DFT results

Q: What does r2SCAN give for strontium chlorovanadate (Sr5V3O12Cl) in P63/m?
A: The rate of change of the band gap with pressure is 10.0 meV/GPa, the calculated bandgap volume deformation potential αV is -0.58 eV, the calculated direct band gap deformation potential ∂Eg,dir/∂ln V is -0.04 eV and the incompressibility K is 57.4 GPa.

Task: estimate the r2SCAN+rVV10 result for Bi2SSr4 in I4/mmm.
Answer: effective mass of electrons 0.12 m_0

Task: estimate the r2SCAN result for CrGeNO in Pmc21.
Answer: effective mass of electrons 0.55 m_0

Q: What does HSE06 give for Gd3Ta2N6 in I4/mmm?
A: The calculated band gap Eg is 0.00 eV.

Task: estimate the r2SCAN result for HfNb in Imma.
Answer: spectral width of the hyperbolic regime 0.00 eV and average interband contribution to Im(ε) in the 800–2500 nm range 49

Task: estimate the r2SCAN result for CNbTi in P3m1.
Answer: main component Vzz of the EFG tensor at Ti -0.97 ×10²¹ V/m², quadrupole asymmetry parameter for titanium 0.00, modulus of the titanium nuclear quadrupole coupling e²Qq/h 5.82 MHz, highest pure quadrupole resonance frequency of titanium 1.25 MHz, main component Vzz of the EFG tensor at Nb 2.16 ×10²¹ V/m² and quadrupole asymmetry parameter for niobium 0.00

Q: What does r2SCAN+U give for FeV2O6 in C2/m?
A: The number of electrons in occupied 3d states per Fe atom is 6.1, the VBM-referenced center of mass of the occupied Fe 3d partial DOS is -3.23 eV, the number of electrons in occupied 3d states per V atom is 2.9, the VBM-referenced center of mass of the occupied V 3d partial DOS is -4.77 eV, the number of electrons in occupied 2p states per O atom is 4.8 and the VBM-referenced center of mass of the occupied O 2p partial DOS is -3.92 eV.

Task: estimate the HSE06 result for CoO7Sr3Ta in Fmm2.
Answer: calculated band gap Eg 1.95 eV

Q: What does r2SCAN+U give for Mn6(P3O10)(P2O7)2 in P21/m?
A: The average partial charge on manganese by Bader partitioning is 1.68 e, the average partial charge on phosphorus by Bader partitioning is 3.89 e and the average partial charge on oxygen by Bader partitioning is -1.55 e.

Task: estimate the r2SCAN result for AgCa4CuN2 in Amm2 (remark: metallic, and in good metals electrons carry most of the heat).
Answer: B/G 1.68, compressional wave velocity 5.11 km/s, shear-wave speed cs 2.94 km/s, average speed of sound 3.27 km/s, Debye temperature 361 K and minimum phonon thermal conductivity 0.84 W/m-K

Q: What does r2SCAN+rVV10 give for KPaPuS4 in Imma?
A: The VBM offset between the two spin channels is 2.29 eV and the conduction band edge splitting ΔEc between spin channels is 0.91 eV.

Task: estimate the r2SCAN result for AuGaMg2 in P21/m.
Answer: total DOS at the Fermi energy calculated with SOC 0.34 per eV per atom